First-principles data

Q: What does r²SCAN give for Lu₃C₂ (lutetium carbide) [P-3m1] (remark: doubtful)?
A: The lowest optical phonon at the zone centre (negative if imaginary) is 68.72 cm⁻¹.

Task: estimate the GGA-PBEsol result for ordered CdSi₀.₅Ge₀.₅N₂ [I-4].
Answer: longitudinal speed of sound in a polycrystal 6.608 km/s, transverse speed of sound in a polycrystal 3.534 km/s and elastic Debye temperature 508.9 K

Q: What does vdW-DF2 give for SrRhGe₃ (strontium rhodium germanide) [I4mm] (at 2.5 GPa)?
A: The density of states within about 0.2 eV of the Fermi level is 0.404 states/eV per atom.

Q: What does CAM-B3LYP give for ordered In₀.₂₅Ga₀.₅Al₀.₂₅As [Pmm2]?
A: The computed band gap is 3.71 eV.